model 4 of SiO2 on polar 4H-SiC surfaces, added F atom (bonded to 1 Si at 1.68 Å; 2.4 Å into the amorphous SiO2 from the interface at the Si face (0001) of 4H-SiC) at a regular C-C bond with added 2 F (charge -2; 0.2 Å into the amorphous SiO2 from the interface at the Si face (0001) of 4H-SiC) in a stack | hybrid DFT (HSE06) (remark: one small model of the interface; the passivant doesn't stay bonded at the defect) | IAO partial charge on F in the ground state -0.61 e